Simulation summary

With B2GP-PLYP-D3(BJ)//ωB97X-D3(BJ), we obtain for the gas-phase dissociative electron attachment e⁻ + Zr(NH2)3(NMe2) → Zr(NH2)2(NMe2) + NH2⁻ (remark: not checked against measurements) a thermochemical threshold energy at 0 K of 3.59 eV.
Calculations on the reaction AlH(CH3)2Cl* → AlH(CH3)Cl* + CH3* on Al-terminated γ-TiAl(110) with optB88-vdW//rev-vdW-DF2 (remark: this method puts whole depositions too far uphill; a bond is so stretched that an adsorbate may be little more than its pieces) yield a reaction energy (each species adsorbed separately) of -0.07 eV.
With DD-RSH-CAM, we obtain for a Fe atom occupying an Al lattice site (Fe_Al) in MgAl₂O₄ spinel in Fd3̄m (remark: this method missed its lab check on levels) a zero phonon line (hole capture at charge -1) of 6.09 eV, a relaxation energy (hole capture at charge -1) of 1.35 eV, a mean phonon energy (hole capture at charge -1) of 78 meV, a lower bound on the Huang Rhys factor (hole capture at charge -1) of 17.2, a classical barrier to nonradiative capture (hole capture at charge -1) of 4.17 eV and an emission peak if radiative (hole capture at charge -1) of 4.74 eV.
Calculations on the removal of one surface atom as SiF4(g) on rearranged form of amorphous SiO2 with OH, after adsorbing 2.8 HF per nm² (1.45 nm² cell) with HSE06//r2SCAN+rVV10 (remark: not checked against measurements; a rebuilt layer, which a real surface needn't reach; an upper bound; one patch of a glass that a learned potential made) yield a removal energy (at the easiest site found, with any ligands taken from the surface) of 10.35 eV.
Calculations on an O vacancy near an interface of the Hf₀.₅Zr₀.₅O₂/SiO₂/Si(001) stack (0.9 Å into the amorphous Hf0.5Zr0.5O2 from interface 3, the second interface of SiO2 with Hf0.5Zr0.5O2, at a site bonded to 1 Si + 2 Zr) with HSE (remark: one site in one model) yield a net spin moment (charge state -1) of 1 μB, a shortest distance across the vacancy, Si-Zr (charge state -1) of 2.98 Å and a largest Hirshfeld spin of one atom, on Zr (charge state -1) of 0.49 μB.
Calculations on gaseous FeCl(CO)2 (name: dicarbonylchloroiron) with r2SCAN-D4//ωB97X-D3(BJ) (remark: not checked against measurements) yield an anion vertical detachment energy of 2.85 eV.
Calculations on the reaction RuO3(OH)* + H2 → (RuO3(OH)·H2)* (with its H-H bond parted) on AlN(0001), with NH2 on three in four of the top Al atoms and NH3 on the rest, carrying the product of N-H* + RuO4 → N-RuO3(OH)* (1.00 nm² periodic slab model) with HSE06-D3(BJ)//r2SCAN+rVV10 (remark: not checked against measurements; a higher saddle may lie on the way; the polar slab has an unscreened field; the reference surface relaxed to a lower form; the surface rearranged as it relaxed) yield a transition-state energy (relative to the separated reactants) of 0.33 eV and a largest barrier from a minimum on the path itself of 0.42 eV.
Calculations on an In atom (neighbours O at 2.03, 2.08, 2.09 and 2.11 Å; nearest metal Zn at 2.98 Å; 2.65 Å from the defect) at interstitial H (charge 0; as H on metal; nearest metals Zn at 1.7 Å, Zn at 1.9 Å, In at 2.1 Å, In at 2.7 Å and Zn at 3.1 Å) in amorphous indium zinc oxide with an atomic In:Zn ratio of 1:3 with r²SCAN (remark: a learned potential made the glass; the structure isn't a minimum in HSE06; this method's Ga and In couplings were 30 to 70% too small in two measured radicals; the isotropic part lacks core polarization; this form is never the stable one in HSE06) yield an isotropic ¹¹⁵In hyperfine coupling of -53.0 MHz, a principal ¹¹⁵In hyperfine value (smallest in size) of -51.7 MHz, a principal ¹¹⁵In hyperfine value (middle in size) of -53.1 MHz and a principal ¹¹⁵In hyperfine value (largest in size) of -54.3 MHz.
With harmonic transition-state theory on rev-vdW-DF2, we obtain for the reaction Ti(CH3)2* + H* → Ti(CH3)* + CH4* on N/Ti-terminated TiN(100) (remark: this method missed its lab check on barriers; a lower minimum lies just before the saddle; only an estimate, as no saddle converged) a log10 of the forward rate constant in s⁻¹ (200 °C, per site at unit coverages) of 8.9, a log10 of the forward rate constant in s⁻¹ (300 °C, per site at unit coverages) of 10.1 and a log10 of the forward rate constant in s⁻¹ (400 °C, per site at unit coverages) of 11.0.
With LAK ΔSCF on r2SCAN geometries, we obtain for an O atom (neighbours Zn at 1.93 Å (which has 4 O), Zn at 1.99 Å (4 O), Zn at 2.06 Å (4 O), In at 2.15 Å (6 O); 2.69 Å from the defect) at interstitial H (charge -1; as H on metal; nearest metals Zn at 1.7 Å, Zn at 1.8 Å, In at 2.8 Å, Zn at 2.9 Å and Zn at 3.1 Å) in amorphous indium zinc oxide with an atomic In:Zn ratio of 1:1 (remark: not checked against measurements; a learned potential made the glass; usually not the lowest form at this charge; without the cell's charged background, about 0.2 eV higher per unit of positive charge) a core-level O 1s binding-energy shift (relative to its element's mean in the defect-free film) of -0.03 eV.
With transition-state theory on HSE06-D3(BJ)//r2SCAN+rVV10, we obtain for the reaction O-H* + SiMe2(NMe2)2 → O-SiMe2(NMe2)* + HNMe2 (SiMe2(NMe2)2 = bis(dimethylamino)dimethylsilane) on amorphous TiO₂ with 4.1×10¹⁴ OH/cm² (at a gas pressure of 10 Pa, in a 1.46 nm² simulation cell) (remark: not checked against measurements; one patch of a glass that a learned potential made) a Arrhenius activation energy of desorption of the gaseous product (250 °C) of 0.61 eV and a log10 of the rate constant of desorption of the gaseous product in s⁻¹ (250 °C) of 10.0.
Calculations on Si₃Ge (space group P-4m2) with 12.5% of the Ge atoms replaced by In (1.5×10²¹ cm⁻³) (non-SOC calculation, ordered alloy host at its undoped r2SCAN lattice constants, periodic neutral impurity array) with r²SCAN (remark: the same calculation in HSE06 missed its lab check) yield a theoretical change in the band gap (undoped host with as many holes in jellium) of 0.032 eV, an optical effective mass (undoped host with as many holes in jellium) of 0.376 m_e and a unscreened plasma energy (undoped host with as many holes in jellium) of 2.35 eV.
Calculations on gaseous SeHBr⁺ (doublet, cation of: bromohydridoselenium) with ωB97X-D3(BJ) yield a harmonic wavenumber (mode 1 of 3 in ascending order) of 383 cm-1, a harmonic wavenumber (mode 2 of 3 in ascending order) of 814 cm-1 and a harmonic wavenumber (mode 3 of 3 in ascending order) of 2418 cm-1.
With ωB97M-V//ωB97X-D3(BJ), we obtain for the gas-phase dissociation SnF4(OH2)⁺ (in loosely held pieces) → SnF3(OH2) + F⁺ (remark: not checked against measurements; DFT may falsely share the charge between the ion's pieces) a dissociation energy at 0 K of 10.12 eV.
Calculations on an O atom (bonded to 2 In and 1 Ga; 2.69 Å from the defect) at interstitial H (charge -1; as H on metal; nearest metals Zn at 1.7 Å, In at 2.2 Å, In at 2.2 Å, Ga at 2.9 Å and In at 3.3 Å) in amorphous InGaZnO4 of low density (4.75 g/cm³) with r²SCAN (remark: not checked against measurements; a learned potential made the glass; usually not the lowest form at this charge; includes a lasting rearrangement of the glass; without the cell's charged background, about 0.2 eV higher per unit of positive charge; with the core hole its sign may differ) yield an initial-state O 1s binding-energy shift (relative to its element's mean in the defect-free film) of -0.49 eV and an initial-state O 1s binding-energy shift (relative to the same atom without the defect) of -0.29 eV.
Calculations on the N_O defect in a-In-Ga-Zn-O with a cation ratio of In:Ga:Zn = 2:1:3 (oxygen position formerly bound to one zinc atom at 2.16 Å and three indium atoms at 2.05, 2.28 and 2.29 Å) with HSE (remark: a learned potential made the glass; not checked against measurements, and a related check on crystals missed; one site in one model) yield a reaction energy of filling the O vacancy (negative if favourable) (from ½N2, charge 0 when empty and -1 when filled, Fermi level at the conduction band minimum) of 1.20 eV and a reaction energy of filling the O vacancy (negative if favourable) (from ½N2, charge +2 when empty and -1 when filled, Fermi level at the conduction band minimum) of 1.82 eV.
With RPBE//rev-vdW-DF2, we obtain for the reaction Ru(C2H5)Cp(CO)2* → Ru(C2H5)Cp(CO)* + CO* on Ru(0001) precovered with 5.0 C2H5 per nm² (1.59 nm² cell) (remark: the layer rearranges into a higher form than its reference, and a lower one may exist; the search may have missed a lower arrangement of the layer) an energy of the transition state relative to the gas-phase reactant of 3.23 eV.
Calculations on the reaction P (adatom) + Si (top layer) → P (top layer) + Si (adatom) (an adatom's exchange into the top layer) on clean Si₀.₇₅Ge₀.₂₅(001)-(2×1) surface, pseudomorphically strained to Si (−1.0% strain) (2.36 nm² simulation cell) with HSE06-D3(BJ)//r2SCAN+rVV10 (remark: not checked against measurements; its electronic state is in doubt; one random arrangement of the alloy) yield a reaction energy of 0.36 eV and a reaction energy (to the product, at the best site found) of 0.24 eV.
Calculations on the reaction [C2H5O]* + Hf(NMe2)4 → NMe2* + [C2H5O]Hf(NMe2)3 (Hf(NMe2)4 = tetrakis(dimethylamido)hafnium) at a full inhibitor layer of ethanol (bound by EtOH → C2H5O* + ½ H2; 5.9 per nm²), less one molecule per cell, on bare Mo(110) (1.54 nm² cell, gas at 10 Pa) with transition-state theory on rev-vdW-DF2//r2SCAN+rVV10 (remark: not checked against measurements; from a constrained structure, not a true saddle; the reference layer relaxed to a lower form; the top may be a constrained point on the way into the layer; with estimated vibrations) yield a log10 of the rate constant of the reaction from the adsorbed state in s⁻¹ (250 °C) of -15.2.
Calculations on gaseous MnO2F (name: fluorodioxomanganese) with B2GP-PLYP-D3(BJ)//ωB97X-D3(BJ) (remark: not checked against measurements; the double hybrid and the other functionals disagree; a ground state's spin is unsure; spin-contaminated) yield a vertical ionization energy of 12.90 eV and an adiabatic electron affinity of 2.27 eV.
Calculations on NH3 adsorbed on GaN(0001), with three Cl for every four top Ga atoms (coverage 0.95 per nm², intact) with r2SCAN+rVV10 (remark: distant slab atoms move, so it may depend on the cell's size; the slab has an unscreened polarization field; at best metastable, as a reacted form is lower in r2SCAN+rVV10) yield a deformation energy of the surface of 1.05 eV, a deformation energy of the adsorbate of 0.02 eV, an interaction energy of the deformed adsorbate and surface of -2.48 eV, a nonlocal dispersion term of the adsorption energy of -0.16 eV, a zero-point energy change on adsorption of 0.16 eV and a highest harmonic wavenumber of the adsorbate of 3430 cm-1.
With RPBE on rescaled rev-vdW-DF2 geometries, we obtain for Ag in place of one Cu atom 1.8 Å below the Cu(100) surface (remark: the same calculation in rev-vdW-DF2 missed its lab check on pure metals) a substitution energy (Ag taken from solid Ag, Cu returned to solid Cu) of 0.46 eV and a segregation energy (from the like site 5.4 Å deep, negative if this site is favored) of 0.05 eV.
Calculations on the aqueous cleavage of the Ge-H bond of GeH(GeH3)2-H (a cluster model of germanium) by water (2 further explicit waters, in pure water, direct path with no adduct) with r2SCAN-D4/SMD//B3LYP-D4 (remark: this method missed its lab check; ωB97M-V's barriers for Ge and SiGe are far above those from measured etch rates) yield a Gibbs energy barrier at 25 °C (largest rise from the reactants or any minimum reached first) of 203.9 kJ/mol and a log10 of the Eyring rate per bond in s⁻¹ (25 °C, in pure water) of -22.9.
With rev-vdW-DF2//r2SCAN+rVV10, we obtain for GeH4 adsorbed on bare α-Al2O3(0001) (coverage 0.73 per nm², intact) (remark: not checked against measurements) an adsorption energy (negative if bound) of -0.47 eV.
Calculations on SiCl₃ on Si-terminated CoSi₂(111) with r2SCAN+rVV10//rev-vdW-DF2 (remark: the same calculation in rev-vdW-DF2 missed its lab check) yield a formation energy (against HCl(g), SiH4(g) and H2(g)) of -3.67 eV.
Calculations on Si–O bond cleavage in SiF₃-OSiH₃ (a cluster model of SiO₂) by H₃PO₄ together with H₃O⁺ in aqueous solution (associative route in 1 M pre-associated etchant with 3 extra explicit solvent waters) with ωB97M-V/SMD//B3LYP-D4 (remark: this method missed its lab check; no saddle was found, so a constrained structure stands in for it) yield an electronic energy of the third transition state relative to the separated reactants (Si-O breaks) of 0.3 kJ/mol.
Calculations on a Ti atom occupying an In lattice site (Ti_In) in InSb-I with HSE (remark: this method missed its lab check) yield an only stable charge of 0.00 e.
With r2SCAN+SOC + Boltzmann transport with a constant mean free path, we obtain for D022 TaPd3 in I4/mmm (r2SCAN structure) (remark: not checked against measurements) a transverse orbital magnetoresistance Δρ/ρ (averaged over three axes, with field times mean free path at 100 T nm) of 0.26 %, a transverse orbital magnetoresistance Δρ/ρ (averaged over three axes, with field times mean free path at 1000 T nm) of 15 %, a longitudinal orbital magnetoresistance Δρ/ρ (averaged over three axes, with field times mean free path at 100 T nm) of 0.19 % and a longitudinal orbital magnetoresistance Δρ/ρ (averaged over three axes, with field times mean free path at 1000 T nm) of 13 %.
With PBE0-D3(BJ)//ωB97X-D3(BJ), we obtain for the gas-phase dissociative electron attachment e⁻ + RhOI → RhO⁻ + I (remark: not checked against measurements) a thermochemical threshold energy at 0 K of 1.02 eV.
With RPBE, we obtain for Sn on Ir's site in fcc Ir in Fm-3m (remark: the same calculation in PBEsol missed its lab check) an isotropic principal value of the elastic dipole (positive if it expands the crystal) of 11.0 eV.
With r2SCAN-D4/SMD//B3LYP-D4 with no outer waters, we obtain for the formation of [Bi(HO₂)₂(H₂O₂)(OH)] and 3 H₂O from [Bi(HO₂)₂(H₂O)₄]⁺ and HO₂⁻ in aqueous solution (ligand, in any protonation state: peroxide) (remark: the same calculation in ωB97M-V/SMD missed its lab check; the method's mean absolute error on like measurements is 8.8 log units) a log10 of the binding constant at 25 °C of 17.6.
Calculations on a t-Hf₀.₅Zr₀.₅O₂ (112) slab in vacuum (P42/nmc, 8 cation layers) (hkl relative to a 3.6 Å × 3.6 Å × 5.2 Å cell, alternating Hf and Zr cation planes, each surface covered with 5 H₂O per 37 Å² cell) with r2SCAN+rVV10 (remark: not checked against measurements; the film left that phase as it relaxed, and what it became depends on the search) yield a mean bond length of O bound to 3 cations (at the surface) of 2.09 Å, a mean Bader charge of O bound to 3 cations (at the surface) of -1.31 e, a mean bond length of OH bound to 1 cation (at the surface) of 2.13 Å, a mean Bader charge of OH bound to 1 cation (at the surface) of -0.69 e, a mean bond length of OH bound to 2 cations (at the surface) of 2.19 Å and a mean Bader charge of OH bound to 2 cations (at the surface) of -0.70 e.